Calculated properties

Compound	Symmetry	Case	Method	Remark	Electrical resistivity at 300 K [μΩ·cm]	lab value
orthorhombic CoPt3Si8	Cmmm	-	PBEsol	-	13	-
orthorhombic AgGaSr	Imm2	-	r²SCAN	-	37	-
Ga4N3As	P3m1	+3% biaxial strain in the (10-10) plane, other dimensions held	r²SCAN	-	28	-
RuMo5Al2	P-4m2	-	r²SCAN	-	20	-
trigonal NTi6	P-31m	-	PBEsol	doubtful	117	-
tetragonal Pt3W	I4/mmm	-	PBEsol	-	17	-
tetragonal InPPd5	P4/mmm	-	PBEsol	-	11	-
face-centered cubic Ir	-	-2.25% strain along [111], no Poisson relaxation	PBEsol	-	4	unstrained Ir (fcc, Fm-3m): resistivity 5.3 μΩ cm (273 K)
tetragonal Al3W4	I4/mmm	-	PBEsol	-	73	-
C54-Si2Ti	-	under uniaxial strain of +2.4% in the [001] direction	r²SCAN	-	12	unstrained Si2Ti (C54, Fddd): resistivity 15 μΩ cm
hcp Zn	P63/mmc	input structure: Cmcm, No. 63	r²SCAN	-	6	resistivity 5.9 μΩ cm (cph)
tetragonal AlInMg5	P4/mmm	-	r²SCAN	-	9	-
ScHfO2	P63/mmc	-	PBEsol	-	32	-
orthorhombic Al2InSrZn	Imm2	at the lattice parameters of SrZnInGa2	r²SCAN	-	13	-
trigonal Cu3O	P-31m	-	r²SCAN	-	32	-
tetragonal IrSc2Sn	P4/mmm	-	PBEsol	-	27	-
GaAg3	P-6m2	-	PBEsol	-	5	-
cubic GaMgNiRu	F-43m	-	r²SCAN	-	5	-
orthorhombic GaRuZn	Cmcm	-	r²SCAN	-	40	-
MoWAl	Fmm2	on the lattice of TiWAl	PBEsol	-	48	-
orthorhombic Pd3Pt	Cmmm	-	r²SCAN	-	11	-
orthorhombic HfN2Zr	Pmma	-	r²SCAN	-	19	-
cubic NbW	Fd-3m	-	r²SCAN	-	6	-
tetragonal AgCdTiZn	P4mm	-	PBEsol	-	17	-